Simulation summary

| Crystal | Space group | System | observed | Functional | Work function [eV] |
|---|---|---|---|---|---|
| (101̄0)-oriented ScFeGe surface | P6̄2m | - | - | r²SCAN | 3.14 |
| (310)-oriented Zr₂N surface | P4₂/mnm | - | - | r²SCAN | 3.75 |
| (010)-oriented Ti₄Ir₃ surface | P1̄ | - | - | r²SCAN | 4.08 |
| Cu2Zn | P-3m1 | (01-12) surface | - | r²SCAN | 4.54 |
| (101)-oriented LaSnO surface | P4/nmm | - | - | r²SCAN+rVV10 | 3.32 |
| (100)-oriented Cu₂PSe₃ surface | Imm2 | - | - | r²SCAN | 5.25 |
| (100)-oriented Zr₄N surface | P2/m | - | - | r²SCAN | 3.43 |
| (115)-oriented Ta₂Au surface | Fmmm | - | - | r²SCAN | 4.39 |
| (112̄0)-oriented 9R Li surface | R3̄m | - | Li (phase not stated): work function = 2.9 eV (polycrystal, flagged as not well substantiated, field emission) | r²SCAN | 2.97 |
| (110)-oriented Rh₂CoAl surface | Fm3̄m | - | - | r²SCAN | 4.76 |
| (101)-oriented ZrIn surface | P4/mmm | - | - | r²SCAN | 4.16 |
| (221)-oriented Mn₃Co surface | Cmcm | - | - | r²SCAN | 4.58 |
| (0001)-oriented Ni₂Se₃ surface | P3̄1c | - | - | r²SCAN+rVV10 | 4.93 |
| (110)-oriented Y₄PtZn surface | F4̄3m | - | - | r²SCAN | 3.28 |
| (110)-oriented YNi₂B₂C surface | I4/mmm | nonmagnetic calculation | - | r²SCAN | 3.70 |
| (101̄2)-oriented Sc₅Pb₃ surface | P6₃/mcm | - | - | r²SCAN | 3.88 |
| Ni6SiAs | Cmcm | (112) surface, no spin | - | r²SCAN | 4.78 |
| (101̄1)-oriented InSn₂Te₃ surface | P3̄m1 | - | - | r²SCAN+rVV10 | 4.32 |
| (211)-oriented Ru₃Si₇ surface | Im3̄m | - | - | r²SCAN | 4.70 |
| (221)-oriented Ta₄SiB surface | P4/mcc | - | - | r²SCAN | 4.13 |
| (131)-oriented ScPt₂Si surface | Cmcm | - | - | r²SCAN | 4.28 |
| HfTiN2 | P4/mmm | (110) surface | - | r²SCAN | 2.29 |
| La5IrIn2 | Pbam | (010) surface | - | r²SCAN+rVV10 | 2.97 |
| AgCr2Te4 | Fd-3m | (111) surface | - | r²SCAN | 4.57 |